DFT results

Within HISS, tetragonal HfIn2Sn (I-4m2) is found to have an elastic constant C13 of 56.58 GPa, an elastic constant C33 of 147.2 GPa, an elastic constant C44 of 29.62 GPa, a Poisson's ratio (Hill average) of 0.316, a longitudinal speed of sound in a polycrystal of 3.718 km/s and a transverse speed of sound in a polycrystal of 1.927 km/s.